Calculated properties

At the PET-OMat-S (machine-learned potential) level, TiGaAs in P4/nmm shows a polycrystalline shear modulus in the Voigt-Reuss-Hill approximation of 25.50 GPa, a Young's modulus E in the Hill approximation of 70.60 GPa, a single-crystal elastic constant C11 of 149.6 GPa, a single-crystal elastic constant C12 of 106.9 GPa, a single-crystal elastic constant C13 of 64.64 GPa and a single-crystal elastic constant C33 of 150.1 GPa. At the HISS level, Rb2LiMoF6 in Fm-3m, cubic (lattice parameters set to K2LiMoF6 values) shows a computed band gap of 5.56 eV. At the BEEF-vdW level, ordered CuInTe1.5S0.5 in C2, monoclinic shows a volume per atom of 29.4 A^3/atom. According to HISS+SOC, TiRu3 in Pm-3m has a volume per atom of 13.6 A^3/atom. According to PET-OMAD-S (machine-learned potential), Be2SeTe in I-42d (remark: without LO-TO splitting) has a highest optical phonon frequency at Γ of 566 cm⁻¹. According to GGA-PBEsol, RbCdYBr6 in P312, trigonal has a volume per atom of 37.1 A^3/atom. According to r2SCAN+D3(BJ), P4Se3O4 in Amm2, orthorhombic has a density of states within about 0.4 eV of the Fermi energy of 0.317 states/eV per atom. According to HSE12s, L12 MnNi3 in Pm-3m, cubic (+1.6% (001) biaxial strain) has a computed band gap of 0.00 eV. Measurements on unstrained MnNi3 (ordered fcc, Pm-3m) find a band gap of 0 eV (metallic, no gap). At the GGA-PBEsol level, LaCuGaAl2 in Imm2, orthorhombic shows a bulk elastic modulus of 87 GPa. According to MACE-MPA-0 (machine-learned potential), ordered Mg0.5Cd0.25Hg0.25Te in Pm, monoclinic has a shear sound speed (polycrystalline) of 1.352 km s⁻¹ and a Debye temperature (elastic) of 135.2 K. According to DD-r2SCANH, cinnabar (mercury sulfide) (ε_[0001] = +1.5%, uniaxial) has a computed min. direct gap of 2.396 eV. Experiment gives unstrained HgS (P3121) a band gap of 2.0 eV (red form). According to mBEEF, MgCoSb in F-43m, cubic has a heat of formation of -0.20 eV per atom. At the PET-OMAD-S (machine-learned potential) level, MgCdHgTe3 in P-4m2, tetragonal shows a bulk elastic modulus of 38 GPa. According to TPSSh, NaBeP in P-6m2, hexagonal has a computed band gap of 1.26 eV. At the MACE-MPA-0 (machine-learned potential) level, Zr3C2 in R-3m, rhombohedral shows a heat of formation of -0.76 eV per atom. At the PBEsol+DMFT level, MnC2N2S2 in P-1, triclinic shows a maximum dynamically screened moment of a d shell in the paramagnetic state of 4.735 μ_B and a max. d-shell μ_inst of 4.764 μ_B. According to GFN1-xTB (tight binding), boron nitride (BN) in F-43m, cubic (-1% (111) biaxial strain) has a total energy per atom referenced to zero strain of 3.934 meV per atom and a ⟨σ_∥⟩ (tension positive) of -10.95 GPa. According to HSE, Ca3Al2O6 in I4/mmm has a bulk elastic modulus of 148 GPa. At the r²SCAN level, Ba2TcH7 in Cm, monoclinic shows a computed min. direct gap of 2.007 eV. According to r²SCAN, CsNaOsO4 in I-4, tetragonal (remark: without LO-TO splitting) has a highest optical phonon frequency at Γ of 899 cm⁻¹. At the HSE level, Mg2Cu3Sb in R-3m, rhombohedral shows a lowest q = 0 optical phonon frequency ν_opt (minus sign if imaginary) of 53.70 cm⁻¹. According to r²SCAN, ordered In0.75Al0.25P0.75As0.25 in R3m, rhombohedral has a polarization-averaged long-wavelength refractive index of 3.062. At the GGA-PBEsol level, Rb2InBiBr6 in R3, rhombohedral shows a computed band gap of 1.16 eV. According to r²SCAN, ordered Ga0.4Al0.6Sb in Cm, monoclinic has a volume per atom of 29.2 A^3/atom.